crystal & space group & system & theory & remark & result & expt. \\
\hline
GeGa2Te4 & R3m & +0.8% biaxial strain in the (0001) plane & DFT (LDA) & doubtful & DOS near EF (about ±0.2 eV) 0.247 states/eV per atom & - \\
Y2AgGa & P4/mmm & at 6 GPa & PBE+SOC & - & DOS near EF (about ±0.2 eV) 0.632 states/eV per atom & - \\
D022 titanium trialuminide & I4/mmm & - & DFT-PBEsol & - & DOS near EF (about ±0.2 eV) 0.437 states/eV per atom; mean Fermi velocity ⟨vF⟩ 4.591 10⁵ m/s; Hill-averaged shear modulus GH 92.14 GPa; Young's modulus (Voigt–Reuss–Hill average) 216.8 GPa; elastic constant C11 201.7 GPa; elastic constant C12 89.16 GPa & shear modulus 93 GPa (tI8, polycrystal, average of single-crystal constants), Young's modulus 215 GPa, C11 217.7 GPa (tetragonal, single crystal), C12 57.7 GPa (tetragonal, single crystal) \\
GaAlNAs & Pmm2 & - & DFT (r2SCAN) & - & DOS near EF (about ±0.2 eV) 0.133 states/eV per atom & - \\
ordered InP0.5Sb0.5 & R3m & at 8 GPa & DFT (r2SCAN) & doubtful & DOS near EF (about ±0.2 eV) 0.011 states/eV per atom & - \\
VHfCN & R3m & -1.5% biaxial strain in the (0001) plane, other dimensions held & WC & - & DOS near EF (about ±0.2 eV) 0.405 states/eV per atom; mean Fermi velocity ⟨vF⟩ 4.323 10⁵ m/s; elastic strain energy 9.509 meV/atom; mean in-plane stress (negative in compression) -10.62 GPa & - \\
rhombohedral chromium(III) selenide & - & +2.4% biaxial strain in the (0001) plane & DFT (r2SCAN) & doubtful & DOS near EF (about ±0.2 eV) 0.072 states/eV per atom; spin polarization near the Fermi level 85.34 % & - \\
HfPt3Si4 & Pm & +2.4% uniaxial strain along [100] & LDA (VWN) & - & DOS near EF (about ±0.2 eV) 0.493 states/eV per atom & - \\
CoNiPbS4 & Cm & - & DFT-PBE & - & DOS near EF (about ±0.2 eV) 0.542 states/eV per atom & - \\
TiTaNb2N4 & P4/mmm & at 6 GPa & PW91 & - & DOS near EF (about ±0.2 eV) 0.440 states/eV per atom & - \\
CuZnAs & F-43m & - & PBE+D3(BJ) & - & DOS near EF (about ±0.2 eV) 0.110 states/eV per atom & - \\
NiCuSn8 & C222 & - & DFT-PBEsol & - & DOS near EF (about ±0.2 eV) 0.389 states/eV per atom & - \\
L12 PdCu3 & - & - & LAK & - & DOS near EF (about ±0.2 eV) 0.350 states/eV per atom; mean Fermi velocity ⟨vF⟩ 7.534 10⁵ m/s & - \\
HfNbN2 & P-3m1 & on the lattice of HfZrN2 & DFT-PBE & doubtful & DOS near EF (about ±0.2 eV) 0.218 states/eV per atom & - \\
NbVN2 & Pmm2 & +0.8% biaxial strain in the (001) plane & WC & - & DOS near EF (about ±0.2 eV) 0.134 states/eV per atom & - \\
TaTiCN & R3m & - & revPBE & - & DOS near EF (about ±0.2 eV) 0.348 states/eV per atom; mean Fermi velocity ⟨vF⟩ 6.364 10⁵ m/s & - \\
Ni2Bi2S3Se3 & R3 & - & rev-vdW-DF2 & - & DOS near EF (about ±0.2 eV) 0.650 states/eV per atom & - \\
SrLuAl4Ge4 & P2/m & +2.4% biaxial strain in the (001) plane, other dimensions held & DFT-PBE & - & DOS near EF (about ±0.2 eV) 0.242 states/eV per atom; mean in-plane stress (negative in compression) 3.162 GPa & - \\
CsCl-type RuSi & Pm-3m & - & DFT-PBE & - & DOS near EF (about ±0.2 eV) 0.123 states/eV per atom & - \\
Cd7Si & P4/mmm & +1% uniaxial strain along [001] & PW91 & - & DOS near EF (about ±0.2 eV) 0.349 states/eV per atom & - \\
PtPd2NiGe4 & Pm & +1% biaxial strain in the (001) plane, other dimensions held & DFT-PBE & - & DOS near EF (about ±0.2 eV) 0.323 states/eV per atom; elastic strain energy 2.848 meV/atom; mean in-plane stress (negative in compression) 2.747 GPa & - \\
PtPdTi2Ge4 & Pm & - & PW91 & - & DOS near EF (about ±0.2 eV) 0.480 states/eV per atom & - \\
InCuSn & I4/mmm & - & DFT (LDA) & - & DOS near EF (about ±0.2 eV) 0.358 states/eV per atom & - \\
NiAs-type platinum monobismuthide & P6_3/mmc & - & DFT (LDA) & - & DOS near EF (about ±0.2 eV) 0.457 states/eV per atom; mean Fermi velocity ⟨vF⟩ 9.004 10⁵ m/s & - \\
Ti4WC5 & R-3m & +2% uniaxial strain along [0001], other dimensions held & DFT-PBE & - & DOS near EF (about ±0.2 eV) 0.227 states/eV per atom & - \\
Ni4AgCuSn2 & P4/mmm & +1% uniaxial strain along [100] & revTPSS & - & DOS near EF (about ±0.2 eV) 0.547 states/eV per atom & - \\
LiPdGa2 & Fm-3m & - & vdW-DF2 & - & DOS near EF (about ±0.2 eV) 0.342 states/eV per atom; mean Fermi velocity ⟨vF⟩ 9.639 10⁵ m/s & - \\
TaCo2Cu & P3m1 & - & PW91 & - & DOS near EF (about ±0.2 eV) 0.951 states/eV per atom; mean Fermi velocity ⟨vF⟩ 2.879 10⁵ m/s; spin polarization near the Fermi level -47.60 %; largest atomic spin magnetic moment 1.667 Bohr magnetons & - \\
Nb4TaN5 & P-6m2 & +2% uniaxial strain along [0001] & DFT-PBEsol & - & DOS near EF (about ±0.2 eV) 0.082 states/eV per atom; elastic strain energy 9.602 meV/atom; tension-positive uniaxial stress 14.67 GPa & - \\
cubic vanadium nitride & - & - & DFT (r2SCAN) & - & DOS near EF (about ±0.2 eV) 0.838 states/eV per atom; mean Fermi velocity ⟨vF⟩ 4.387 10⁵ m/s & - \\
TiCoCu2 & Pmmm & +1.5% uniaxial strain along [100] & SCAN & doubtful & DOS near EF (about ±0.2 eV) 0.602 states/eV per atom; mean Fermi velocity ⟨vF⟩ 3.410 10⁵ m/s; spin polarization near the Fermi level -39.74 %; largest atomic spin magnetic moment 1.553 Bohr magnetons & - \\
rock-salt lanthanum arsenide & - & +1.5% biaxial strain in the (001) plane & vdW-DF-cx & doubtful & DOS near EF (about ±0.2 eV) 0.105 states/eV per atom & - \\